Task: estimate the PBE0-D3(BJ)/SMD//B3LYP-D4 with no outer waters result for the aqueous conversion of [Hg(C3H2O4)2(H2O)]²⁻ (distorted seesaw, singlet, ligand bound by 3 carboxyl O) to [Hg(C3H2O4)2]²⁻ (tetrahedral, singlet, ligand bound by 4 carboxyl O) (balanced by liquid water; ligand, in any protonation state: malonate) (remark: not checked against measurements).
Answer: standard-state Gibbs free energy change (25 °C) 2.7 kJ/mol